First-principles data

With r2SCAN+rVV10, we obtain for the band of the Hf-Cl stretch of Cl bonded to Hf (one mode per cell) at the reacting site after the step (O)2HfCl2* + H2O → (O)2HfCl(OH)* + HCl (earlier: HfCl4 binds at O-H and loses Cl as HCl, then the grafted group loses Cl as HCl to another O-H) on hydroxylated monoclinic HfO2(-111), with 2.3 terminal OH and 2.3 bridging OH per nm² (1.3 nm² cell) (remark: not checked against measurements; the product may have lower forms; less sure, as it couples to atoms that were held) an IR intensity per cell from the dynamic dipole normal to the surface of 22 km/mol.
Calculations on the cleavage of surface-bound AlCl into adsorbed Al and Cl atoms on the Al-terminated (110) facet of Al3Ti with harmonic transition-state theory on rev-vdW-DF2 (remark: this method missed its lab check on barriers) yield a base-10 logarithm of the forward reaction rate constant in s⁻¹ at 200 °C of 5.3, a base-10 logarithm of the forward reaction rate constant in s⁻¹ at 300 °C of 6.5, a base-10 logarithm of the forward reaction rate constant in s⁻¹ at 400 °C of 7.4, a log10 of the reverse rate coefficient in s⁻¹ per surface site at 300 °C, for unit coverages of the reacting species of 9.2 and a log10 of the reaction probability per gas-surface collision at 300 °C of 0.0.
With transition-state theory on r2SCAN+rVV10, we obtain for the reaction InMe3 → InC2H6* + CH3* (InMe3 = trimethylindium) on amorphous Al2O3 film surface with an areal OH density of 7.2/nm² (surface cell area 1.11 nm², p = 10 Pa) (remark: this method missed its lab check on sticking probabilities; includes a surface proton's move; one patch of a glass that a learned potential made; the product can fall back, so it assumes a further step that takes 1 s; the slab has a lower form) a log10(net TOF / s⁻¹) at 150 °C, without competing reactions of 0.3, a log10(net TOF / s⁻¹) at 250 °C, without competing reactions of -2.1, a log10(net TOF / s⁻¹) at 350 °C, without competing reactions of -4.2 and a log10(net TOF / s⁻¹) at 450 °C, without competing reactions of -5.8.
When WC (P-6m2) is measured, the formation enthalpy is -40.041 kJ/mol (298 K). Calculations on δ-WC with rev-vdW-DF2 (remark: not checked against measurements) yield a formation energy from the elements of -0.22 eV atom⁻¹.
Calculations on the gas-phase dissociation GeMe2F⁺ → GeMeF + CH3⁺ with ωB97M-V//ωB97X-D3(BJ) (remark: not checked against measurements) yield an E_diss at 0 K of 4.33 eV.
With PBE0-D3(BJ) on r2SCAN+rVV10 geometries, we obtain for one Kr atom in BPSG with an atomic ratio B:P:Si = 3:2:14 (modeled as Si28B6P4O75) (site of lowest insertion energy in one supercell, nearest atom of the unperturbed glass 2.9 Å from its center, tightest contact Kr–O 3.12 Å) (remark: not checked against measurements; the glass is a bond-switching model) a dissolution energy (referenced to the free gas, negative if favorable) of -0.12 eV.
With PBE0-D3(BJ) on r2SCAN+rVV10 geometries, we obtain for the reaction Si-CH3 + H2O → Si-OH + CH4 of one molecule with one Si-CH3 bond in organosilicate glass (SiCOH) with CH3/Si = 1/3 (Si30C10O55H30 model) (for one 1.83 Å Si–C bond selected for low product energy, attacked Si coordinated by 3 O and 1 C, leaving C by 3 H and 1 Si, at 109°, 112° and 113° to the breaking bond) (remark: not checked against measurements; the glass is a bond-switching model) an initial-state energy (molecule next to the bond) referenced to the free gas and the bare glass of 0.06 eV.
With r2SCAN-D4/SMD//B3LYP-D4, we obtain for H3PO4-assisted water attack on B(OH)2–OSi(OH)3 with B–O bond rupture in the aqueous phase (molecular model of borosilicate glass) (3 additional explicit water molecules, 1 M etchant, associative pathway, not the lowest path found) (remark: this method missed its lab check) an overall free-energy barrier ΔG‡ (25 °C, largest climb from the reactants or any earlier minimum) of 44.8 kJ mol⁻¹.
With harmonic transition-state theory on rev-vdW-DF2, we obtain for the reaction Al(C2H5)Cl2* → AlCl2* + C2H5* on Al-terminated γ-TiAl(110) (remark: this method missed its lab check on barriers; only an estimate, as no saddle converged) a base-10 logarithm of the forward reaction rate constant in s⁻¹ at 200 °C of 8.3, a base-10 logarithm of the forward reaction rate constant in s⁻¹ at 300 °C of 8.9, a base-10 logarithm of the forward reaction rate constant in s⁻¹ at 400 °C of 9.4, a log10 of the reverse rate coefficient in s⁻¹ per surface site at 300 °C, for unit coverages of the reacting species of 11.0 and a log10 of the reaction probability per gas-surface collision at 300 °C of 0.0.
Calculations on gaseous W(tBu)Cl5 (name: (tert-butyl)pentachlorotungsten) with ωB97M-V without VV10//ωB97X-D3(BJ) (remark: not checked against measurements) yield an orientationally averaged static electronic polarizability of 26.3 Å³.
With r2SCAN, we obtain for an O atom (bonded to 2 In and 1 Ga; 3.67 Å from the defect) at interstitial H (charge +1; as a hydroxyl; nearest metals In at 2.5 Å, In at 2.7 Å, In at 2.7 Å, In at 2.9 Å and In at 3.0 Å) in amorphous In-Ga mixed oxide with a molar In-to-Ga ratio of 3:1 (remark: such values missed their lab check; a learned potential made the glass; includes a lasting rearrangement of the glass) a ¹⁷O quadrupole coupling constant (C_Q) of 5.49 MHz and a quadrupolar asymmetry of 0.52.
With rev-vdW-DF2, we obtain for the reaction Cu(hfac)2* → Cu(hfac)* + hfac* on Al-terminated θ-CuAl2(001) precovered with 2.7 CH3 per nm² (1.83 nm² cell, hfac: hexafluoroacetylacetonate) (remark: the saddle has no imaginary mode on a rigid slab; the surface itself rearranges) a d_TS(Cu-O), breaking bond of 2.86 Å, a transition-state net Bader charge of the adsorbate of -5.11 e and a zero-point vibrational energy correction to the forward reaction barrier of -0.01 eV.
Calculations on adsorbed AlH(CH3)2 on NiAl(110) (mixed Al/Ni termination, CO precoverage 8.5 nm⁻²) (supercell area of 0.94 nm²) with r2SCAN+rVV10//rev-vdW-DF2 (remark: the same calculation in rev-vdW-DF2 missed its lab check on clean surfaces; it binds differently on the clean surface) yield a shift in adsorption energy vs. the clean surface (positive if weaker) of 1.07 eV.
Calculations on the ionizing electron–IrBr(CO) collision in the gas phase that yields the IrBr cation, a neutral CO fragment and 2 free electrons with CCSD(T)//ωB97X-D3(BJ) (remark: not checked against measurements) yield a thermochemical reaction threshold ΔE(0 K) of 11.29 eV.
Calculations on the Mg_i defect in AlN (q = +2, defect density 1×10²⁰ cm⁻³, without phonon-carrier scattering, orientational average) with HSE06 (partly with r2SCAN force constants) + T-matrix and Boltzmann transport (remark: the same calculation in r2SCAN missed its lab check on dopants that give free carriers; the defect's scattering is probably a little low) yield a relative lowering of the 300 K lattice thermal conductivity of 46 % and a thermal resistivity increment ΔW (300 K) of 2.5 m K/kW.
Calculations on pseudomorphic V on Fe(110) with rev-vdW-DF2 (remark: the same calculation in r2SCAN+rVV10 missed its lab check on wetting; the program warned about an electronic state) yield a binding energy per atom of the first monolayer relative to free atoms (positive = bound) of 5.56 eV.